formula  system  theory  remark  result
(010)-oriented monoclinic HfO₂ between two (001)-oriented TiN electrodes with O added at an areal density of 7.5 nm⁻²  Ti atom (bonded to 5 N at 1.91 to 2.09 Å; 2.1 Å from the defect's centre; 0.4 Å into the electrode from the electrode's outer plane) at an O vacancy (1.6 Å into the monoclinic HfO2(010) from the electrode's outer plane) in a stack  LAK ΔSCF on r2SCAN geometries  atoms' shifts narrowly missed their lab check; one small model of the interface; a lower structure may be missing  core-level Ti 2p binding-energy shift (relative to the same atom without the defect) -0.48 eV
amorphous InGaZnO4  O atom (bonded to 1 In and 3 Zn; 2.79 Å from the defect) at an O vacancy holding one H (charge -1; as H on metal; the missing O was bonded to 1 Ga and 3 Zn; nearest metals Zn at 1.8 Å, Zn at 1.9 Å, Zn at 2.0 Å, Ga at 3.0 Å and In at 3.3 Å)  DFT-r2SCAN  not checked against measurements; a learned potential made the glass; it may ionize in a larger cell; metals trap two of the electrons, and in HSE06 such forms are almost never as stable as charge +1; without the cell's charged background, about 0.2 eV higher per unit of positive charge; with the core hole its sign may differ  initial-state O 1s binding-energy shift (relative to its element's mean in the defect-free film) 0.14 eV; initial-state O 1s binding-energy shift (relative to the same atom without the defect) 0.06 eV
Si(111) surface with each topmost Si atom bonded to one H atom  etch step (*Si)GeBr3 + HCl(g) → *SiH + GeBr3Cl(g) (HCl breaking the last Ge-Si back bond), 1.15 nm² cell  transition-state theory on HSE06-D3(BJ)//r2SCAN+rVV10  r2SCAN+rVV10 missed its lab check on barriers  log10 of the rate of crossing the barrier in s⁻¹ (from the gas at 1 Torr, per free site, 25 °C) -36.4; log10 of the rate of crossing the barrier in s⁻¹ (from the gas at 1 Torr, per free site, 250 °C) -19.5; log10 of the rate of crossing the barrier in s⁻¹ (from the gas at 1 Torr, per free site, 600 °C) -10.4; log10 of the rate constant of crossing the barrier in s⁻¹ (from the adsorbed state, 25 °C) -31.6; log10 of the rate constant of crossing the barrier in s⁻¹ (from the adsorbed state, 250 °C) -13.1; log10 of the rate constant of crossing the barrier in s⁻¹ (from the adsorbed state, 600 °C) -3.2
amorphous SiO₂ with a methylated surface, used as a model of SiOCH, having 2.8 Si-CH₃ and 1.4 OH per square nanometer  reaction OH* + OctSH → C8H17S* + H2O (OctSH = 1-octanethiol), 2.90 nm² cell  r2SCAN+rVV10  this method missed its lab check on barriers; one patch of a glass that a learned potential made; the slab may have a lower form  activation barrier (from the adsorbed state) 1.57 eV; transition-state energy (relative to the separated reactants) 0.68 eV
gas-phase dissociation AlMe2(iBu)⁻ → AlMe2⁻ + iBu  -  ωB97M-V//ωB97X-D3(BJ)  not checked against measurements; the ion is at best metastable  dissociation energy at 0 K 2.40 eV
Sn-doped polar orthorhombic (Pca2_1) Hf₀.₅Zr₀.₅O₂ with Sn on 6.25% of the cation sites and uncompensated vacancies on 3.12% of the O sites  stress-free, one quasi-random Hf15Zr15Sn2O62 cell, uniform polarization reversal with oxygen crossing the cation planes, through Pbcm  HSE06 on r2SCAN+rVV10 geometries  not checked against measurements  switching barrier 159.3 meV per formula unit
In-Ga-Zn oxide (amorphous, 4:2:3 metal atomic ratio)  O atom (neighbours In at 2.10 Å (which has 5 O), In at 2.18 Å (5 O), In at 2.18 Å (5 O), In at 2.52 Å (6 O); 2.43 Å from the defect) at an O vacancy holding two H (charge 0; as two H on metals; the missing O was bonded to 3 In; nearest metals In at 1.9 Å, In at 2.2 Å, In at 2.3 Å, Zn at 2.9 Å and Zn at 3.2 Å)  DFT-r2SCAN  such values missed their lab check; a learned potential made the glass  quadrupole coupling C_Q of ¹⁷O 2.26 MHz; field-gradient asymmetry η 0.66
Ga₂O₃ in the amorphous phase  O atom (bonded to 3 Ga; 3.32 Å from the defect) at an O vacancy (charge +2; the missing O was bonded to 3 Ga; nearest metals Ga at 2.2 Å, Ga at 2.4 Å, Ga at 2.7 Å, Ga at 3.4 Å and Ga at 3.5 Å)  DFT-r2SCAN  such values missed their lab check; a learned potential made the glass  quadrupole coupling C_Q of ¹⁷O 3.26 MHz; field-gradient asymmetry η 0.61
clean Cu(111) surface  methoxo(methyl)bis(methylcyclopentadienyl)hafnium adsorbed on a full inhibitor layer of butylphosphonic acid (bound by BuPO3H2 → PC4H10O3* + ½ H2; 5.4 per nm²), less one molecule per cell,, 1.48 nm² cell  r2SCAN+rVV10  not checked against measurements; the reference layer relaxed to a lower form  molecular adsorption energy (negative if bound) -0.61 eV
pseudomorphic In0.5Ga0.5P on GaAs(001)  Ga atom (bonded to 2 P at 2.39 Å and 2 As at 2.45 Å; 0.7 Å into the GaAs from the interface) in a stack  DFT-HSE06  one small model of the interface; the alloy is an ordered stand-in  intrinsic-atomic-orbital (IAO) charge of Ga (ground state) 0.11 e
interstitial O at the 52.2° Σ75 asymmetric GB in bcc Mo with (3 -4 0)/(2 -11 10) planes  site ranked 73 of 142 from the most stable by a learned potential, 0.67 solute atoms per nm²  PBEsol + Landauer transport  the same calculation in r2SCAN missed its lab check on pure metals' clean boundaries  specific resistance added to the clean boundary's 0.047 fΩ m²; specific resistance 0.953 fΩ m²; mean electron reflection probability (incident from the (3 -4 0) grain) 54.0 %; mean electron reflection probability (incident from the (2 -11 10) grain) 53.3 %; Landauer conductance per area 0.5632 ×10¹⁵ S/m²
the reactant complex of the gas-phase abstraction Cu(iPr-amd) + Cl → Cu(CH3CH(CH2)NC(CH3)NCH(CH3)CH3) + HCl  doublet; iPr-amd: N,N'-diisopropylacetamidinate  ωB97X-D3(BJ)  -  C-H distance (bond that the reaction breaks) 1.10 Å; C-H Mayer bond order (bond that the reaction breaks) 0.96; Cl-H distance (bond that the reaction forms) 3.51 Å; Cl-H Mayer bond order (bond that the reaction forms) 0.00